ordered InSe0.5S0.5, nanosheet; PBE0@PBE; calculated smallest direct gap 2.933 eV
ScInAl2N4 (P3m1), -0.75% biaxial strain in the (11-20) plane; GW (G0W0@PBE); calculated smallest direct gap 2.656 eV
15R-ZnS (R3m), pressure: 3 GPa; mBJ; calculated smallest direct gap 3.970 eV; vs measured: ZnS (cubic, F-43m) at ambient pressure: band gap = 3.67 eV (298 K)
NbLiO3 (Pna21), +2.4% (001) biaxial strain; HSE06@PBE; calculated smallest direct gap 4.832 eV; vs measured: unstrained NbLiO3 (R3c): smallest direct gap = 3.8 eV (single crystal, optical absorption)
ordered Mg0.5Hg0.5S (P-4m2), -3.6% (001) biaxial strain; GW (G0W0@PBE); calculated smallest direct gap 1.960 eV
AuKH2O2 (Pm), with the lattice vectors of KAgH2O2; DFT-r2SCAN; calculated smallest direct gap 1.155 eV
AlInAsP (Pmm2), -2% (001) biaxial strain; DFT-PBEsol; calculated smallest direct gap 1.071 eV
ZnCdMg2O4 (P4/mmm), pressure: 3 GPa; DFT-r2SCAN; calculated smallest direct gap 3.170 eV